1. CeZn (space group Pm-3m): r2SCAN meta-GGA L* (CIELAB colour) 82, redness (a*) -3, b* 7, chroma C* 8
2. CaRh₃GaGe (space group P-6m2): r2SCAN meta-GGA L* (CIELAB colour) 84, redness (a*) -4, b* 12, chroma C* 13
3. Pd₂As (space group Cmc2₁): r2SCAN meta-GGA L* (CIELAB colour) 80, redness (a*) 1, b* 1, chroma C* 2
4. YMg₂Pd₅ (space group I4/mmm): r2SCAN meta-GGA L* (CIELAB colour) 76, redness (a*) 2, b* -4, chroma C* 5
5. Sc₆C₂AsS₃ (space group C2/m): r2SCAN meta-GGA L* (CIELAB colour) 68, redness (a*) -2, b* 5, chroma C* 5
6. Ta₃RhAl₂C (space group Fd-3m): r2SCAN meta-GGA L* (CIELAB colour) 77, redness (a*) 4, b* -1, chroma C* 4
7. HfZrCTe (space group P-6m2): r2SCAN meta-GGA L* (CIELAB colour) 71, redness (a*) 5, b* 10, chroma C* 11
8. Sc₄Pd₂ZnGa (space group R-3m): r2SCAN meta-GGA L* (CIELAB colour) 65, redness (a*) 4, b* 0.00, chroma C* 4
9. V₂RhAu (space group P4/mmm): r2SCAN meta-GGA L* (CIELAB colour) 81, redness (a*) -1, b* -2, chroma C* 3
10. SrPd12Si6 (space group R-3m): r2SCAN meta-GGA L* (CIELAB colour) 77, redness (a*) -3, b* 5, chroma C* 6
11. Mo₂Rh₆Pt (space group C2/m): r2SCAN meta-GGA L* (CIELAB colour) 88, redness (a*) 0.00, b* 0.00, chroma C* 0.00
12. La₂Ag₃In (space group Fmmm): r2SCAN meta-GGA L* (CIELAB colour) 82, redness (a*) 0.00, b* 12, chroma C* 12
13. Sc₂MnPd (space group P4/mmm): r2SCAN meta-GGA L* (CIELAB colour) 73, redness (a*) 7, b* 13, chroma C* 15
14. Ru₂NbGe (space group I4/mmm): r2SCAN meta-GGA L* (CIELAB colour) 80, redness (a*) -1, b* -4, chroma C* 4
15. RhPdZn₆ (space group P4/mmm): r2SCAN meta-GGA L* (CIELAB colour) 76, redness (a*) 17, b* 8, chroma C* 19
16. YZn₂Ge (space group P4/mmm): r2SCAN meta-GGA L* (CIELAB colour) 86, redness (a*) 0.00, b* 1, chroma C* 1
17. ZrAgZn₂ (space group Cmcm): r2SCAN meta-GGA L* (CIELAB colour) 79, redness (a*) -1, b* 2, chroma C* 2
18. Sc₃MgAu₄ (space group R-3m): r2SCAN meta-GGA L* (CIELAB colour) 72, redness (a*) 12, b* 10, chroma C* 16
19. Ag₉GaAl₂ (space group P4/mmm): r2SCAN meta-GGA L* (CIELAB colour) 91, redness (a*) -1, b* 8, chroma C* 8
20. titanium diphosphide (TiP₂) (space group I4/mcm): r2SCAN meta-GGA L* (CIELAB colour) 76, redness (a*) -3, b* 3, chroma C* 4
21. Ir2Te3 (space group R-3c): r2SCAN meta-GGA L* (CIELAB colour) 74, redness (a*) -1, b* -4, chroma C* 4
22. Y₂ZnGa (space group Fm-3m): r2SCAN meta-GGA L* (CIELAB colour) 79, redness (a*) 0.00, b* 0.00, chroma C* 0.00
23. BaLa5S6 (space group C2/m): r²SCAN+rVV10 L* (CIELAB colour) 54, redness (a*) 11, b* 10, chroma C* 15
24. Ca₃Ni₇B₂ (space group R-3m): r2SCAN meta-GGA L* (CIELAB colour) 79, redness (a*) 0.00, b* 7, chroma C* 7